the gas-phase protolysis ZrF4 + HI → ZrF3I + HF / transition-state theory with Eckart tunneling on PW6B95-D3(BJ)//ωB97X-D3(BJ) (remark: the same calculation in ωB97M-V missed its lab check on rates) / log10 of the rate constant in cm³ molecule⁻¹ s⁻¹ (100 °C, high-pressure limit): -17.7 / log10 of the rate constant in cm³ molecule⁻¹ s⁻¹ (200 °C, high-pressure limit): -16.6 / log10 of the rate constant in cm³ molecule⁻¹ s⁻¹ (300 °C, high-pressure limit): -15.9 / log10 of the rate constant in cm³ molecule⁻¹ s⁻¹ (400 °C, high-pressure limit): -15.3
reaction Rh(cod)(Cp)* → Rh(cyclo[CH2CH2CHCHCH2CHCHCH])(Cp)* + H* on Rh(111) precovered with 7.6 O per nm², 1.57 nm² cell, cod: 1,5-cyclooctadiene / harmonic transition-state theory on RPBE//rev-vdW-DF2 (remark: the layer rearranges into a higher form than its reference, and a lower one may exist; the search may have missed a lower arrangement of the layer; any barrier to entering the layer is left out; may be too fast, as any rise to the separated fragments isn't counted) / log10 of the reaction probability per collision from the gas (300 °C, if the layer doesn't block it): -11.9
an isolated pair of neutral Be and Fe atoms, lowest electronic state found, relative to the separate atoms / scalar-relativistic LDA (remark: not checked against measurements) / interaction energy (0.35 Å apart): 613.8 eV / interaction energy (0.4 Å apart): 433.8 eV / interaction energy (0.45 Å apart): 316.7 eV / interaction energy (0.5 Å apart): 235.9 eV / interaction energy (0.6 Å apart): 132.8 eV / interaction energy (0.7 Å apart): 73.96 eV
an adlayer of CH on Si/Ti-terminated Ti5Si3(0001), 1.44 nm² cell / optB88-vdW//rev-vdW-DF2 (remark: not checked against measurements; at best metastable in rev-vdW-DF2; its magnetic state may differ from rev-vdW-DF2's; the program warned about an electronic state) / mean formation energy per adsorbate (10.4 per nm², against CH4(g) and H2(g)): 1.30 eV